Simulation summary

Formula, System, Method, Remark, "O projectile depth at deepest penetration (from the topmost host atom, positive downward) [angstrom]", Closest-approach distance r_min of the projectile to any hydrogen atom [angstrom], Closest-approach distance r_min of the projectile to any nitrogen atom [angstrom], Closest-approach distance r_min of the projectile to any silicon atom [angstrom], Largest kinetic energy acquired by a recoiling Si atom of the target [eV], Largest kinetic energy acquired by a recoiling N atom of the target [eV]
rearranged form of amorphous Si3N4 with NH2 and NH, "one impact of a neutral 25 eV O atom, incident along the normal, on a line that passes 1.12 Å from N 4.2 Å below the top and 0.41 Å from Si 5.2 Å below the top, slab at 0 K", r²SCAN molecular dynamics, "one trajectory, not a mean; a learned potential made the glass", 4.83, 1.50, 1.20, 1.15, 12.55, 2.53